A Se substitutional on F in α-aluminium fluoride was studied in r2SCAN meta-GGA, where its on-site magnetic moment of Se in the +4 charge state, integrated over the PAW sphere equals 0.54 μ_B and its on-site magnetic moment of Se in the 0 charge state, integrated over the PAW sphere equals 0.56 μ_B.